First-principles data

HSE predicts that an unsaturated bond on a Si atom bonded to three other Si atoms, close to the interface of Si<sub>2</sub>N<sub>2</sub>O on Si(001) (1.0 Å into the Si from interface 2, total charge -1, reaction: Si-H + H in a bond of the channel → bare Si + H2) (remark: one path at one site in one model; the bonds that change differ from those named; this method missed its lab check) has an energy of the initial state relative to the neutral dangling bond alone, H2 in the gas and an electron at the conduction edge of Si of -0.53 eV and an energy of the transition state relative to the neutral dangling bond alone, H2 in the gas and an electron at the conduction edge of Si of 1.48 eV.

r²SCAN predicts that near-interface Si dangling bond (back bonds: 2 Si, 1 O) in a HfO<sub>2</sub>/SiO<sub>2</sub>/Si(001) stack (0.6 Å into the Si from interface 1, the upper (001) face of Si against SiO2, total charge -1, reaction: Si-H + H in a bond of the channel → bare Si + H2) (remark: one path at one site in one model; the bonds that change differ from those named; an end point may not be fully relaxed; the same calculation in HSE06 missed its lab check) has an energy of the initial state relative to the neutral dangling bond alone, H2 in the gas and an electron at the conduction edge of Si of 1.16 eV and an energy of the final state relative to the neutral dangling bond alone, H2 in the gas and an electron at the conduction edge of Si of 0.02 eV.